Simulation summary

Formula  Symmetry  Theory  Remark  Result
copper nickel hafnium oxide CuNiHfO$_{4}$  P2/c, no. 13  r2SCAN+U  -  largest atom-resolved magnetic moment 1.66 μB; magnetization 0.03 T; min(E$_{non}$-FM) − E$_{FM}$ -31 meV per magnetic atom
bismuth iridium oxide Bi$_{2}$IrO$_{7}$  P$\bar{1}$, no. 2  r2SCAN+rVV10  -  largest atom-resolved magnetic moment 0.75 μB; magnetization 0.00 T; absolute spin polarisation at the Fermi level 0.00 %
Ni2FeSn  Fm-3m  r²SCAN  -  largest atom-resolved magnetic moment 3.13 μB; magnetization 0.00 T; absolute spin polarisation at the Fermi level 0.00 %; min(E$_{non}$-FM) − E$_{FM}$ -6 meV per magnetic atom
Ti3MoN5  P21/m  r²SCAN  -  largest atom-resolved magnetic moment 0.38 μB; magnetization 0.00 T; absolute spin polarisation at the Fermi level 0.00 %; min(E$_{non}$-FM) − E$_{FM}$ -136 meV per magnetic atom
barium titanium oxide BaTiO  P$\bar{1}$, no. 2  r²SCAN  the magnetic order is undecided  largest atom-resolved magnetic moment 0.11 μB; magnetization 0.03 T; absolute spin polarisation at the Fermi level 20 %
Ti$_{6}$Mo$_{2}$Fe$_{11}$ intermetallic  P$\bar{6}$m2, no. 187  r²SCAN  -  largest atom-resolved magnetic moment 2.56 μB; magnetization 0.82 T; absolute spin polarisation at the Fermi level 19 %
GdBi3O6  Ia-3  r2SCAN+rVV10  the magnetic order is undecided  largest atom-resolved magnetic moment 6.87 μB; magnetization 0.49 T; min(E$_{non}$-FM) − E$_{FM}$ 0.0 meV per magnetic atom
CaMnAl2O6  R-3m  r2SCAN+U  the magnetic order is undecided  largest atom-resolved magnetic moment 2.97 μB; magnetization 0.30 T; absolute spin polarisation at the Fermi level 53 %; min(E$_{non}$-FM) − E$_{FM}$ 0.0 meV per magnetic atom
barium titanium oxide Ba$_{2}$Ti$_{5}$O$_{9}$  P4/mmm, no. 123  GGA-PBEsol  the magnetic order is undecided  largest atom-resolved magnetic moment 0.08 μB; magnetization 0.02 T; absolute spin polarisation at the Fermi level 10 %; min(E$_{non}$-FM) − E$_{FM}$ 1 meV per magnetic atom
copper gold titanium oxide Cu$_{2}$Au$_{2}$TiO$_{4}$  P2$_{1}$/m, no. 11  r2SCAN+U  -  largest atom-resolved magnetic moment 0.60 μB; magnetization 0.03 T; absolute spin polarisation at the Fermi level 6 %
barium molybdenum technetium oxide Ba$_{4}$Mo$_{2}$TcO$_{12}$  P6$_{3}$mc, no. 186  r2SCAN+U  -  largest atom-resolved magnetic moment 1.58 μB; magnetization 0.00 T; min(E$_{non}$-FM) − E$_{FM}$ -49 meV per magnetic atom
platinum titanium fluoride PtTiF$_{4}$  Cmcm, no. 63  r2SCAN+U  the magnetic order is undecided  largest atom-resolved magnetic moment 0.17 μB; magnetization 0.01 T; absolute spin polarisation at the Fermi level 7 %; min(E$_{non}$-FM) − E$_{FM}$ 0.0 meV per magnetic atom